Simulation summary

transition-state theory on rev-vdW-DF2 on r²SCAN+rVV10 geometries run on one F atom on free-standing monovacancy (V_C) graphene (remark: not checked against measurements; only between two bound sites, not for getting free; rough, by a factor of ten or more; no tunnelling) finished: log10 of the hopping rate in 1/s over the barrier through the sheet, from the landing position at 25 °C = -38.6, log10 of the hopping rate in 1/s over the barrier through the sheet, from the landing position at 400 °C = -10.0
harmonic transition-state theory on optB88-vdW//rev-vdW-DF2 run on surface reaction RhCl(CO)_ads → RhCl_ads + CO_ads on Rh(111) with a N precoverage of 6.0 × 10¹⁴ atoms/cm², surface cell area 1.01 nm² (remark: the same calculation in rev-vdW-DF2 missed its lab check on clean surfaces' barriers; the layer has a lower arrangement that the search missed; the barrier may be too high, as the path starts above the reactants' lowest state; the layer rearranges into a higher form than its reference, and a lower one may exist) finished: log10 of the forward rate constant in s⁻¹ at 200 °C = 3.9, log10 of the forward rate constant in s⁻¹ at 300 °C = 5.3, log10 of the forward rate constant in s⁻¹ at 400 °C = 6.3, log10 of the backward rate constant in site⁻¹ s⁻¹ at 300 °C and unit coverages = 4.8
HSE06 (partly with r²SCAN force constants) + T-matrix and Boltzmann transport run on zinc-blende boron nitride, interstitial Na atom, [defect] = 1×10²⁰ cm⁻³, q = +1, ignoring scattering from mobile carriers (remark: the same calculation in r2SCAN missed its lab check on dopants that give free carriers; the defect's scattering is probably a little low) finished: phonon thermal conductivity at 300 K including only the defect's force-constant perturbation and not its mass = 391 W m⁻¹ K⁻¹
PBEsol ΔSCF on r²SCAN+rVV10 geometries run on W(110) (clean surface), O atom (bonded to C, and to 2 W of the surface) of intact adsorbed MeCHO, adsorption density 0.88 nm⁻² (remark: its lab check passed, but had no case like this) finished: binding energy of the O 1s photoemission line (zero at the Fermi level, calibrated using one measured line) = 531.68 eV